{"compound": "amorphous multicomponent oxide with In, Ga and Zn cations in a mole ratio of 2:3:1", "system": "Ga atom (bonded to 5 O; 3.35 Å from the defect) at interstitial H (charge +1; as a hydroxyl; nearest metals Zn at 2.5 Å, In at 2.7 Å, Zn at 2.7 Å, In at 2.8 Å and Ga at 3.1 Å)", "method": "LAK on r2SCAN geometries", "remark": "such values missed their lab check; a learned potential made the glass; includes a lasting rearrangement of the glass", "NQCC C_Q for Ga-71 [MHz]": -12.6}